Ti(HCl)(NH2) adsorbed on N/Ti-terminated TiN(100)
functional: rev-vdW-DF2
remark: some starts fell apart, so it may be short-lived
nearest-neighbour Ti_ads–N_surf distance: 1.90 angstrom
shortest adsorbate-surface Ti-Ti bond length: 2.83 angstrom
nearest-neighbour N_ads–Ti_surf distance: 2.23 angstrom
r(Ti–Cl) within the adsorbate: 2.39 angstrom
r(Cl–H) within the adsorbate: 1.48 angstrom
r(Ti–N) within the adsorbate: 2.02 angstrom